DFT results

When Hf3N in R-3c is calculated with r2SCAN meta-GGA, the hyperbolic bandwidth is 0.00 eV, the C* (CIE L*C*h) is 1, the lightness L* is 75, the a* (CIE 1976 L*a*b*) is -1, the CIE b* is 1 and the minimum principal-axis plasma energy ħω_p,min is 2.55 eV.
We ran r2SCAN meta-GGA on Sc5Co2In4 in Pbam and found that its hyperbolic bandwidth is 0.00 eV, its C* (CIE L*C*h) is 1, its lightness L* is 76, its a* (CIE 1976 L*a*b*) is 1, its CIE b* is -1 and its minimum principal-axis plasma energy ħω_p,min is 1.72 eV.
When YSi3 in I4/mmm is calculated with r2SCAN+rVV10, the hyperbolic bandwidth is 0.00 eV, the C* (CIE L*C*h) is 1, the lightness L* is 83, the a* (CIE 1976 L*a*b*) is 1, the CIE b* is 1 and the minimum principal-axis plasma energy ħω_p,min is 3.77 eV.
When Hf6O in R-3 is calculated with r2SCAN meta-GGA, the hyperbolic bandwidth is 0.00 eV, the C* (CIE L*C*h) is 2, the lightness L* is 77, the a* (CIE 1976 L*a*b*) is 2, the CIE b* is 0.0 and the minimum principal-axis plasma energy ħω_p,min is 2.04 eV.
When Sc9Mg3O2 in P-3m1 is calculated with r2SCAN+rVV10, the hyperbolic bandwidth is 0.00 eV, the C* (CIE L*C*h) is 10, the lightness L* is 77, the a* (CIE 1976 L*a*b*) is -1, the CIE b* is 10 and the minimum principal-axis plasma energy ħω_p,min is 1.91 eV.
We ran r2SCAN meta-GGA on Sn2CuY in P4/nmm and found that its hyperbolic bandwidth is 0.00 eV, its C* (CIE L*C*h) is 13, its lightness L* is 75, its a* (CIE 1976 L*a*b*) is 13, its CIE b* is 2 and its minimum principal-axis plasma energy ħω_p,min is 2.98 eV.
When Pt5Ho2Si2 in P4/mmm is calculated with r2SCAN meta-GGA, the hyperbolic bandwidth is 0.00 eV, the C* (CIE L*C*h) is 5.6, the lightness L* is 84, the a* (CIE 1976 L*a*b*) is -2, the CIE b* is 5 and the minimum principal-axis plasma energy ħω_p,min is 2.43 eV.
We ran r2SCAN meta-GGA on Fe5Co2 in R-3m and found that its hyperbolic bandwidth is 0.00 eV, its C* (CIE L*C*h) is 1, its lightness L* is 77, its a* (CIE 1976 L*a*b*) is 1, its CIE b* is 1 and its minimum principal-axis plasma energy ħω_p,min is 6.09 eV.
We ran r2SCAN meta-GGA on OsZr5 in C2/m and found that its hyperbolic bandwidth is 0.00 eV, its C* (CIE L*C*h) is 0.0, its lightness L* is 78.2, its a* (CIE 1976 L*a*b*) is 0.00, its CIE b* is 0.0 and its minimum principal-axis plasma energy ħω_p,min is 3.23 eV.
We ran r2SCAN+rVV10 on MoNb8 in Fmmm and found that its hyperbolic bandwidth is 0.00 eV, its C* (CIE L*C*h) is 3, its lightness L* is 80, its a* (CIE 1976 L*a*b*) is 2, its CIE b* is -2 and its minimum principal-axis plasma energy ħω_p,min is 6.71 eV.
When Sc6CoSb2 in P-62m is calculated with r2SCAN+rVV10, the hyperbolic bandwidth is 0.00 eV, the C* (CIE L*C*h) is 4, the lightness L* is 71.6, the a* (CIE 1976 L*a*b*) is 2, the CIE b* is 4 and the minimum principal-axis plasma energy ħω_p,min is 1.50 eV.
When PdBaGe2 in Cmcm is calculated with r2SCAN meta-GGA, the hyperbolic bandwidth is 0.00 eV, the C* (CIE L*C*h) is 7, the lightness L* is 72, the a* (CIE 1976 L*a*b*) is 3, the CIE b* is 7 and the minimum principal-axis plasma energy ħω_p,min is 2.44 eV.
When Sn4Au2Pt in C2/m is calculated with r2SCAN+rVV10, the hyperbolic bandwidth is 0.00 eV, the C* (CIE L*C*h) is 1, the lightness L* is 85, the a* (CIE 1976 L*a*b*) is 1, the CIE b* is -1 and the minimum principal-axis plasma energy ħω_p,min is 4.47 eV.
We ran r2SCAN meta-GGA on Rh6MgP4 in P-6m2 and found that its hyperbolic bandwidth is 0.00 eV, its C* (CIE L*C*h) is 3, its lightness L* is 73, its a* (CIE 1976 L*a*b*) is 3, its CIE b* is -1 and its second-highest principal plasma energy divided by the highest is 0.95.
We ran r2SCAN meta-GGA on Y4BSe3 in Cmmm and found that its hyperbolic bandwidth is 0.00 eV, its C* (CIE L*C*h) is 11, its lightness L* is 57, its a* (CIE 1976 L*a*b*) is 10, its CIE b* is 5 and its minimum principal-axis plasma energy ħω_p,min is 3.24 eV.
When Rh3Te2 in Cmcm is calculated with r2SCAN meta-GGA, the hyperbolic bandwidth is 0.00 eV, the C* (CIE L*C*h) is 2, the lightness L* is 78, the a* (CIE 1976 L*a*b*) is 1, the CIE b* is -2 and the minimum principal-axis plasma energy ħω_p,min is 3.00 eV.